Calculations on neutral interstitial Rh in BaRhBiO₆ (barium rhodium bismuth oxide) (space group P312, no. 149) (27-atom cell, from the pure elements) with HSE06 (remark: doubtful: it includes the strain energy of another functional's geometry) yield a defect formation enthalpy ΔH_f of -3.96 eV.